Computed values

crystal & symmetry & method & result \\
\hline
Al$_4$Ta$_2$Sc & I4/mmm & DFT-r2SCAN & electronic density of states at the Fermi level N(E$_F$) 0.35 per eV per atom \\
In$_4$PdTi$_3$ & P4/mmm & DFT-r2SCAN & 5p-projected electron count per In site in the occupied bands 2.4; band center ε_5p − E$_F$ of occupied In states -3.24 eV \\
Sn$_3$In$_3$Y$_2$ & Pmmm & DFT-r2SCAN & ΔH$_f$ -0.48 eV atom⁻¹ \\
BiMnPtO6 & P42nm & DFT-r2SCAN & average Bader volume of Bi 13.5 Å3; average Bader volume of Mn 7.4 Å3; average Bader volume of Pt 12.7 Å3; average Bader volume of O 11.9 Å3 \\
triclinic Rb$_{2}$LiNp$_{3}$S$_{8}$ & P1, no. 1 & DFT-HSE06 & computed minimum direct band gap 1.54 eV \\
BiMgTiP$_3$O$_{12}$ & R3c & DFT-r2SCAN & Mg quadrupolar coupling constant C$_Q$ (absolute value) 4.99 MHz; highest zero-field quadrupole resonance frequency of the Mg nuclei 1.50 MHz; electric field gradient V$_{zz}$ at Ti 0.138 ×10²¹ V/m²; asymmetry parameter of the electric field gradient at Ti 0.00; Ti quadrupolar coupling constant C$_Q$ (absolute value) 0.822 MHz; highest zero-field quadrupole resonance frequency of the Ti nuclei 0.176 MHz \\
PaY$_2$Rb$_2$Te$_6$ & C2/m & r2SCAN+rVV10 & electron effective mass m$_e$* along the a direction 1.9 m_e; electron effective mass along [010] 2.3 m_e; out-of-plane (⊥ ab) electron effective mass m* 7.0 m_e \\
TbNaF$_4$ & I4$_1$/amd & DFT-r2SCAN & 5d-projected electron count per Tb site in the occupied bands 1.0; VBM-referenced center of mass of the occupied Tb 5d partial DOS -2.30 eV; 2p-projected electron count per F site in the occupied bands 5.6; VBM-referenced center of mass of the occupied F 2p partial DOS -1.39 eV \\
SrPF$_7$ & P$\bar{1}$ & DFT-r2SCAN & m$_e$* 0.62 m_e \\
InYSrBr$_6$ & P$\bar{3}$1c & r2SCAN+rVV10 & average Bader volume of Sr 19.6 Å3; average Bader volume of Y 14.8 Å3; average Bader volume of In 32.1 Å3; average Bader volume of Br 42.9 Å3 \\
RuMgSi & Fmmm & DFT-r2SCAN & imaginary dielectric function ε$_2$ (interband only) at 3 eV 15; imaginary dielectric function ε$_2$ (interband only) at 5 eV 11 \\
Rh$_2$Zr$_2$Mg & P4/mbm & DFT-r2SCAN & ΔH$_f$ -0.67 eV atom⁻¹ \\
Pt12In3Al & P4/mmm & DFT-r2SCAN & average Pt Bader charge -0.47 e; average In Bader charge 1.14 e; average Al Bader charge 2.18 e \\
IrCoYSi$_2$ & I$\bar{4}$m2 & DFT-r2SCAN & elastic constant C$_{11}$ 300 GPa; elastic constant C$_{12}$ 124 GPa; elastic constant C$_{13}$ 102 GPa; elastic constant C$_{33}$ 284 GPa; elastic constant C$_{44}$ 114 GPa; elastic constant C$_{66}$ 133 GPa \\
Bi$_2$IrCoHf$_2$ & Pm & r2SCAN shifted to the HSE06 gap & zero-frequency electronic refractive index 4.17; high-frequency relative permittivity 17.4; n(589 nm) 4.99; long-wavelength birefringence 0.017; birefringence at a wavelength of 589 nm 0.035; photon energy at which the direct absorption coefficient reaches 1 μm⁻¹ 0.94 eV \\
CaZnF5 & C2/c & DFT-r2SCAN & magnetic moment per atom 0.14 Bohr magnetons per atom \\